First-principles data

According to r²SCAN, the (101) surface of Lu17Al6VO36 (P1, triclinic) (remark: may be polar) has a surface formation energy of 1.75 J/m².
At the r2SCAN+rVV10 level, the (100) surface of Ti2SnO6 (P42/mnm, tetragonal) shows a surface formation energy of 1.27 J/m².